Calculated properties

wurtzite GaN (space group P63mc), Ta on Ga's site, charge +1, spin 1/2, about Cs symmetry, nucleus: Ga with 4 N at 1.94 to 1.98 Å, 3.31 Å from the atom with the most spin
functional: DD-PBE0 on HSE06 geometries
remark: the isotropic part lacks core polarization
isotropic ⁶⁹Ga hyperfine coupling a: 139 MHz
axial ⁶⁹Ga hyperfine coupling b (A∥ = a + 2b): 5.93 MHz